DFT results

| Formula | Space group | System | Theory | E_vac − EF [eV] |
|---|---|---|---|---|
| cubic Ti6Al2C(111) surface | Fm-3m, cubic | 9.4 Å thick | BEEF-vdW | 4.46 |
| ZrSnTe2S2 | - | two-dimensional crystal | MS-B86bl | 5.35 |